BaIrGe3 (I4mm), (101) surface by r²SCAN -> γ_surf 0.94 J/m^2
MoNi (#129), double counting: fixed, bands: r2scan, kelvin: 600 by r²SCAN+DMFT at 600 K with a fixed double counting, paramagnetic -> charge gap of the paramagnetic DMFT solution 0.0 eV, DMFT quasiparticle mass enhancement m*/m_b 1.26, Sommerfeld coefficient γ per formula unit from DMFT 4.9 mJ/(mol K²), largest long-lived local moment along one axis in paramagnetic DMFT 0.08 μB, maximum instantaneous local moment along a single axis (DMFT) 1.74 μB